| Compound | Symmetry | System | Theory | Remark | Result | experimental value |
|---|---|---|---|---|---|---|
| MgMnSn | P4/nmm | Cd substituting for Mg, 1 in 8 | r²SCAN | - | lattice parameter along the a axis 4.319 angstrom; lattice parameter c 6.830 angstrom; ⟨d⟩ from the doped site to its 9 NNs 3.044 angstrom; relative change in mean atomic volume 0.166 % | - |
| ZrICl | C2/m | Br substituting for Cl, 8.33% Br | r²SCAN+D3(BJ) | - | lattice parameter along the a axis 14.90 angstrom; unit-cell edge length b 3.578 angstrom; lattice parameter c 6.406 angstrom; ⟨d⟩ from the doped site to its 3 NNs 2.811 angstrom; relative change in mean atomic volume 0.656 % | - |
| SrMg2Ag2Sn2 | R-3m | - | r²SCAN | - | lattice parameter along the a axis 4.734 angstrom; lattice parameter c 26.38 angstrom; crystallographic density D_x 5.736 g cm⁻³; average distance from each atom to its closest neighbor 2.918 angstrom; minimum atomic pair distance r_min 2.811 angstrom | - |
| LiZnCl3 | C2/m | - | r²SCAN+D3(BJ) | - | lattice parameter along the a axis 12.41 angstrom; unit-cell edge length b 3.623 angstrom; lattice parameter c 9.876 angstrom | - |
| ZnInAsTe | R3m | Bi(Te) center, 1 in 7 | r²SCAN | - | lattice parameter along the a axis 4.324 angstrom; lattice parameter c 21.25 angstrom; ⟨d⟩ from the doped site to its 4 NNs 2.713 angstrom; relative change in mean atomic volume 0.312 % | - |
| dicalcium cuprate | Immm | Y(Ca) center, 1 in 10 | r²SCAN | - | lattice parameter along the a axis 3.235 angstrom; unit-cell edge length b 3.789 angstrom; lattice parameter c 12.18 angstrom; ⟨d⟩ from the doped site to its 7 NNs 2.372 angstrom; relative change in mean atomic volume 0.389 % | - |
| BaBi4O6Br2 | I4/mmm | N(O) center (next to 2 Bi), 1 in 12 | r²SCAN+D3(BJ) | - | lattice parameter along the a axis 3.958 angstrom; lattice parameter c 32.74 angstrom; ⟨d⟩ from the doped site to its 2 NNs 2.230 angstrom; relative change in mean atomic volume 0.472 % | - |
| Sr2ZnNBi | P21/m | Si substituting for Bi, 1 in 6 | r²SCAN | - | lattice parameter along the a axis 7.190 angstrom; unit-cell edge length b 4.152 angstrom; lattice parameter c 8.986 angstrom; ⟨d⟩ from the doped site to its 2 NNs 2.406 angstrom; relative change in mean atomic volume -1.869 % | - |
| Ca2GaSi | Amm2 | - | r²SCAN | - | lattice parameter along the a axis 4.085 angstrom; unit-cell edge length b 4.445 angstrom; lattice parameter c 11.03 angstrom; crystallographic density D_x 2.951 g cm⁻³; average distance from each atom to its closest neighbor 2.825 angstrom; minimum atomic pair distance r_min 2.526 angstrom | - |
| ScHfN2 | P4/mmm | - | r²SCAN | - | lattice parameter along the a axis 3.189 angstrom; lattice parameter c 4.490 angstrom | - |
| Ca2Ag5Zn5 | Pmmm | Y substituting for Ca (next to 10 Ag and 8 Zn), 1 in 4 | r²SCAN | - | lattice parameter along the a axis 4.474 angstrom; unit-cell edge length b 5.303 angstrom; lattice parameter c 9.434 angstrom; ⟨d⟩ from the doped site to its 18 NNs 3.370 angstrom; relative change in mean atomic volume -0.678 % | - |
| ScCuGa2 | Cmcm | Ag(Cu) center, 1 in 8 | r²SCAN | - | lattice parameter along the a axis 4.131 angstrom; unit-cell edge length b 9.753 angstrom; lattice parameter c 6.393 angstrom; ⟨d⟩ from the doped site to its 9 NNs 2.733 angstrom; relative change in mean atomic volume 1.502 % | - |
| lanthanum cobalt oxide | Pnma | - | PBEsol | - | lattice parameter along the a axis 5.321 angstrom; unit-cell edge length b 7.567 angstrom; lattice parameter c 5.384 angstrom | - |
| HfZrTaS6 | - | P substituting for S (next to 1 Hf and 2 Zr) in a sheet, 1 in 18 | r²SCAN | - | lattice parameter along the a axis 3.568 angstrom; unit-cell edge length b 18.66 angstrom; height difference Δz between the highest and lowest atoms 3.042 angstrom; ⟨d⟩ from the doped site to its 3 NNs 2.515 angstrom; areal strain based on area per atom 0.828 % | - |
| Hg2STe | I-42d | Br substituting for S, 1 in 8 | r²SCAN | - | lattice parameter along the a axis 6.304 angstrom; lattice parameter c 12.62 angstrom; ⟨d⟩ from the doped site to its 4 NNs 3.039 angstrom; relative change in mean atomic volume 2.953 % | - |
| Sb2S2Se | C2/m | P substituting for S (3-fold site), 1 in 12 | r²SCAN+D3(BJ) | - | lattice parameter along the a axis 14.57 angstrom; unit-cell edge length b 3.816 angstrom; lattice parameter c 9.368 angstrom; ⟨d⟩ from the doped site to its 3 NNs 2.579 angstrom; relative change in mean atomic volume -2.375 % | - |
| barium nickelate | P6_3mc | Co(Ni) center, 1 in 6 | PBEsol | - | lattice parameter along the a axis 5.581 angstrom; lattice parameter c 4.787 angstrom; ⟨d⟩ from the doped site to its 6 NNs 1.868 angstrom; relative change in mean atomic volume -0.309 % | - |
| L12 Pd3Sn | Pm-3m | Ru(Sn) center, 1 in 8 | r²SCAN | - | lattice parameter along the a axis 3.993 angstrom; ⟨d⟩ from the doped site to its 12 NNs 2.796 angstrom; relative change in mean atomic volume -0.728 % | - |
| Mg4ScSe5 | I4/mmm | Cd(Mg) center (site 2 of 2), 1 in 20 | r²SCAN | - | lattice parameter along the a axis 3.869 angstrom; lattice parameter c 27.73 angstrom; ⟨d⟩ from the doped site to its 6 NNs 2.842 angstrom; relative change in mean atomic volume 0.942 % | - |
| La2Au7Al3 | P2/m | - | r²SCAN | - | lattice parameter along the a axis 5.805 angstrom; unit-cell edge length b 4.473 angstrom; lattice parameter c 9.332 angstrom | - |
| In5Al3As2Sb6 | Pm | Te(Sb) center (site 1 of 6), 1 in 12 | r²SCAN | - | lattice parameter along the a axis 9.064 angstrom; unit-cell edge length b 4.453 angstrom; lattice parameter c 12.46 angstrom; ⟨d⟩ from the doped site to its 4 NNs 2.913 angstrom; relative change in mean atomic volume 0.967 % | - |
| V3Mo3Sb2 | R32 | - | r²SCAN | - | lattice parameter along the a axis 7.067 angstrom; lattice parameter c 8.635 angstrom; crystallographic density D_x 9.126 g cm⁻³; average distance from each atom to its closest neighbor 2.561 angstrom; minimum atomic pair distance r_min 2.497 angstrom | - |
| Ca2RuNiGe2 | P-4m2 | Fe(Ru) center, 1 in 4 | r²SCAN | - | lattice parameter along the a axis 4.141 angstrom; lattice parameter c 6.850 angstrom; ⟨d⟩ from the doped site to its 4 NNs 2.435 angstrom; relative change in mean atomic volume 0.074 % | - |
| diamond cubic tin | - | Lu(Sn) center, 3.12% Lu | r²SCAN | - | lattice parameter along the a axis 6.594 angstrom; ⟨d⟩ from the doped site to its 4 NNs 2.952 angstrom; relative change in mean atomic volume 1.263 % | - |
| α-cobalt | P6_3/mmc | - | PBEsol | - | lattice parameter along the a axis 2.456 angstrom; lattice parameter c 3.969 angstrom | a = 2.507, c = 4.069 Å (293 K) |
| h-TiAl2 | - | Sb(Al) center (site 1 of 3), 1 in 24 | r²SCAN | - | lattice parameter along the a axis 3.933 angstrom; unit-cell edge length b 12.17 angstrom; lattice parameter c 3.997 angstrom; ⟨d⟩ from the doped site to its 12 NNs 2.872 angstrom; relative change in mean atomic volume 1.425 % | - |
| Cd3Zn3S4Se2 | P-4m2 | - | r²SCAN | - | lattice parameter along the a axis 4.021 angstrom; lattice parameter c 17.36 angstrom | - |
| ZrTaCoSi2 | I-4m2 | - | PBEsol | - | lattice parameter along the a axis 3.768 angstrom; lattice parameter c 10.93 angstrom; crystallographic density D_x 8.288 g cm⁻³; average distance from each atom to its closest neighbor 2.485 angstrom; minimum atomic pair distance r_min 2.300 angstrom | - |
| Sr2MnCu3Ge4 | C222 | Y substituting for Sr, 1 in 6 | r²SCAN | - | lattice parameter along the a axis 5.933 angstrom; unit-cell edge length b 5.941 angstrom; lattice parameter c 10.51 angstrom; ⟨d⟩ from the doped site to its 16 NNs 3.254 angstrom; relative change in mean atomic volume -1.645 % | - |
| Ta2MoN3 | P-6m2 | - | r²SCAN | - | lattice parameter along the a axis 2.923 angstrom; lattice parameter c 8.564 angstrom | - |
| iron trigallide | P4_2/mnm | Na(Fe) center, 1 in 8 | r²SCAN | doubtful | lattice parameter along the a axis 6.353 angstrom; lattice parameter c 6.359 angstrom; ⟨d⟩ from the doped site to its 9 NNs 2.654 angstrom; relative change in mean atomic volume 3.286 % | - |
| θ-Al2Cu | - | vanadium substituting for Cu, 6.25% V | r²SCAN | - | lattice parameter along the a axis 6.042 angstrom; lattice parameter c 4.772 angstrom; ⟨d⟩ from the doped site to its 10 NNs 2.556 angstrom; relative change in mean atomic volume 0.820 % | - |